First-principles data

1. NH₃ adsorbate on a fluorinated wurtzite-type ZnO(10-10) slab, 11.9 F atoms/nm², coverage 0.75 per nm², intact: r²SCAN+rVV10 (remark: not checked against measurements; the surface is metastable, as it has a lower form; a bond of the surface opens) adsorption energy (negative if bound) -1.34 eV